Computed values

We ran DD-r2SCAN on a P substitutional on Al in alpha-Al₂O₃ (R-3c, no. 167) (net spin 1 μB at charge -1 and 0 μB at charge -2) and found that its trap level Et − Ev (1-/2-) is 7.32 eV and its trap depth Ec − Et (1-/2-) is 2.83 eV.
When an O atom (bonded to 1 In and 2 Zn at 1.91 to 2.03 Å) in a-InGaZnO₄ obtained at a quenching rate of 270 K ps⁻¹ (defect-free, quenched sample 3) is calculated with r2SCAN with semicore states (remark: such values missed their lab check; a learned potential made the glass), the ¹⁷O QCC (C_Q) is 4.65 MHz.
When C15 LaNi₂ (Fd-3m, no. 227) (r2SCAN structure) is calculated with r2SCAN + SOC + Boltzmann transport with a constant relaxation time (remark: the same calculation in r2SCAN missed its lab check on Hall coefficients for a constant mean free path), the low-field ordinary Hall constant at 295 K (positive if hole-like) is 2.62 ×10⁻¹⁰ m³/C.
We ran rev-vdW-DF2 on r2SCAN+rVV10 geometries on one NH3 molecule in glassy SiO₂ of low density (at one cell's lowest site, centred 2.45 Å from the nearest atom of the undisturbed glass, closest contact N to Si 2.00 Å) (remark: not checked against measurements; the glass is a bond-switching model) and found that its solution energy (relative to the free gas, negative if bound) is -1.00 eV.
When a neutral P atom interacting with a neutral S atom in vacuum (lowest electronic state found, head-on collision, by centre-of-mass energy) is calculated with scalar-relativistic r2SCAN (remark: not checked against measurements), the internuclear separation at closest approach for E = 1 eV is 1.490 Å, the internuclear separation at closest approach for E = 3 eV is 1.444 Å, the internuclear separation at closest approach for E = 10 eV is 1.333 Å, the internuclear separation at closest approach for E = 30 eV is 1.165 Å, the internuclear separation at closest approach for E = 100 eV is 0.901 Å and the internuclear separation at closest approach for E = 300 eV is 0.638 Å.
We ran r²SCAN on an O atom (bonded to 1 In and 3 Zn; 2.93 Å from the defect) at an O vacancy holding two H (charge 0; as two H on metals; the missing O was bonded to 2 In and 2 Zn; nearest metals In at 2.1 Å, Zn at 2.2 Å, Zn at 2.3 Å, In at 2.3 Å and Zn at 3.3 Å) in indium zinc oxide (amorphous, 2 In per 1 Zn) (remark: not checked against measurements; a learned potential made the glass; with the core hole its sign may differ) and found that its initial-state contribution to the O 1s binding energy shift from the average over O atoms in the defect-free film is 0.08 eV and its initial-state O 1s core-level binding energy shift relative to the same atom in the defect-free structure is -0.09 eV.
We ran PBE0-D3(BJ)//ωB97X-D3(BJ) on gaseous RuF(CO)2⁺ (singlet, cation of: dicarbonylfluororuthenium) (remark: a ground state's spin is unsure) and found that its electronic energy difference (triplet minus singlet) is 0.07 eV.
When B in an interstitial position in cubic diamond (C) (with the pure elements as reservoirs) is calculated with HSE06 (remark: a lower state may be missing; not checked against measurements), the defect formation energy ΔHD,q (q = +1, EF = EV) is 9.50 eV.